First-principles data

[r2SCAN+rVV10] hydroxylated wurtzite ZnO(0001) (5.6 bridging OH/nm²), surface O atom (bonded to Zn, and to Sn of the adsorbate; accepting an H bond from O; 0.5 Å above the adsorbate-free surface's top heavy atom) beside the adsorbed product of the step O-Sn(iPr)(NMe2)2* + H2O → O-Sn(iPr)(NMe2)(OH)* + HNMe2 (earlier: Sn(iPr)(NMe2)3 binds at O-H and loses NMe2 as HNMe2), adsorbate coverage of 0.92 per nm² (remark: the slab has an unscreened polarization field; the product may have lower forms): interatomic distance between bonded O and Zn atoms = 1.91 angstrom, length of the O-Sn bond to the adsorbed species = 1.94 angstrom, acceptor···H separation in the H bond accepted from O–H = 1.94 angstrom